{"formula": "a free-standing (011) film of 7 cation layers cut from non-polar orthorhombic (Pbcn) ZrO2", "case": "indexed on a 5.0 × 5.6 × 5.2 Å cell, bare", "xc": "r2SCAN+rVV10", "remark": "not checked against measurements; the Pbcn crystal isn't quite a minimum; the film left that phase as it relaxed, and what it became depends on the search", "eff. coordination no., cation layer 1 from the surface, avg. of both faces": 4.7, "eff. coordination no., cation layer 2 from the surface, avg. of both faces": 5.6, "eff. coordination no., cation layer 3 from the surface, avg. of both faces": 6.2, "eff. coordination no., cation layer 4 from the surface, avg. of both faces": 6.1}
{"formula": "freestanding (111)-oriented monoclinic Hf0.5Zr0.5O2 (P21/c) thin film with a thickness of 5 cation layers", "case": "alternating Hf/Zr planes, optimized in-plane lattice constants, areas from the as-cut cell, no adsorbates", "xc": "r2SCAN+rVV10", "remark": "not checked against measurements", "eff. coordination no., cation layer 1 from the surface, avg. of both faces": 5.6, "eff. coordination no., cation layer 2 from the surface, avg. of both faces": 6.7, "eff. coordination no., cation layer 3 from the surface, avg. of both faces": 6.7}
{"formula": "freestanding (001)-oriented monoclinic HfO2 (P21/c) thin film with a thickness of 12 cation layers", "case": "without adsorbed species", "xc": "r2SCAN+rVV10", "remark": "not checked against measurements", "eff. coordination no., cation layer 1 from the surface, avg. of both faces": 4.9, "eff. coordination no., cation layer 2 from the surface, avg. of both faces": 6.4, "eff. coordination no., cation layer 3 from the surface, avg. of both faces": 6.7, "eff. coordination no., cation layer 4 from the surface, avg. of both faces": 6.7, "eff. coordination no., cation layer 5 from the surface, avg. of both faces": 6.7, "eff. coordination no., cation layer 6 from the surface, avg. of both faces": 6.8}